| Compound | System | Method | Remark | Intrinsic-atomic-orbital (IAO) charge of Ga (ground state) [e] |
|---|---|---|---|---|
| Si3N4 on polar GaN surfaces | Ga atom (bonded to 4 N at 1.92 to 1.93 Å; 1.9 Å from the defect's centre; 1.5 Å into the GaN from the interface at the N face (000-1) of GaN) at an N dangling bond (backed by three Ga) (charge 0; spin moment 1 μB; 1.0 Å into the GaN from the interface at the N face (000-1) of GaN) in a stack | DFT-HSE06 | one small model of the interface | 0.85 |
| a-SiO2-coated a-InGaZnO4 | Ga atom (bonded to 4 O at 1.80 to 1.92 Å; 4.8 Å from the defect's centre; 3.7 Å into the amorphous InGaZnO4 from the interface) at an O vacancy with added N (charge +5; 0.5 Å into the amorphous InGaZnO4 from the interface) in a stack | DFT-HSE06 | one small model of the interface; includes a wider rearrangement of the stack; an unsure alignment; atoms move off their sites; the passivant doesn't stay bonded at the defect | 1.10 |